LAK on r2SCAN geometries predicts that a Zn atom (bonded to 4 O; 2.75 Å from the defect) at interstitial H (charge -1; as H on metal; nearest metals Ga at 1.6 Å, In at 2.6 Å, Zn at 2.7 Å, In at 3.4 Å and Ga at 3.6 Å) in amorphous InGaZnO4 of low density (4.75 g/cm³) (remark: such values missed their lab check; a learned potential made the glass; usually not the lowest form at this charge) has a ⁶⁷Zn quadrupolar coupling constant C_Q of -11.5 MHz.

DFT-r2SCAN predicts that a Zn atom (bonded to 5 O; 3.16 Å from the defect) at an O vacancy (charge +2; the missing O was bonded to 2 In, 1 Ga and 1 Zn; nearest metals Ga at 2.0 Å, In at 2.1 Å, In at 2.5 Å, Zn at 2.6 Å and Zn at 3.2 Å) in amorphous multicomponent oxide with In, Ga and Zn cations in a mole ratio of 4:2:3 (remark: such values missed their lab check; a learned potential made the glass) has a ⁶⁷Zn quadrupolar coupling constant C_Q of -14.3 MHz and an EFG asymmetry parameter η of 0.31.

HSE06 on r2SCAN geometries predicts that a Zn atom (bonded to 4 O; 3.11 Å from the defect) at an O vacancy holding one H (charge -1; as H on metal; the missing O was bonded to 1 In and 2 Ga; nearest metals Ga at 1.9 Å, In at 2.0 Å, Ga at 2.7 Å, Zn at 3.1 Å and Zn at 3.3 Å) in amorphous multicomponent oxide with In, Ga and Zn cations in a mole ratio of 2:1:1 (remark: such values missed their lab check; a learned potential made the glass; it may ionize in a larger cell; metals trap two of the electrons, and in HSE06 such forms are almost never as stable as charge +1) has a ⁶⁷Zn quadrupolar coupling constant C_Q of 28.9 MHz.

r2SCAN with semicore states gives a Zn atom (bonded to 4 O at 1.92 to 2.05 Å) (the lower in coupling of 2 such) in amorphous In-Zn oxide (In:Zn = 1:3) (defect-free, quenched sample 2) (remark: such values missed their lab check; a learned potential made the glass) a ⁶⁷Zn quadrupolar coupling constant C_Q of -16.3 MHz.